Computed values

r²SCAN predicts that phosphorus hopping between interstitial positions in monoclinic HfO₂ (path: the lowest for long-range travel within one plane, charge -1) (remark: a rival form or path lies close; not checked against measurements) has a migration barrier at a hydrostatic volumetric strain of +1.5% of 1.327 eV, an Em at -2% biaxial (001) in-plane strain of 1.741 eV, an Em at +2% biaxial (001) in-plane strain of 1.261 eV, a migration energy at -1% strain under uniaxial stress along [100] of 1.737 eV and a migration energy at +1% strain under uniaxial stress along [100] of 1.434 eV. r²SCAN gives chromium hopping between interstitial positions in monoclinic ZrO₂ (P2₁/c, no. 14) (path: the lowest for long-range travel along one line, charge +3) (remark: a rival form or path lies close; the supercell may bias an open shell's anisotropy; a doubtful electronic state; not checked against measurements) a migration barrier at a hydrostatic volumetric strain of +1.5% of 2.228 eV, an Em at +2% biaxial (001) in-plane strain of 2.188 eV, a migration energy at -1% strain under uniaxial stress along [100] of 2.251 eV and a migration energy at +1% strain under uniaxial stress along [100] of 2.338 eV.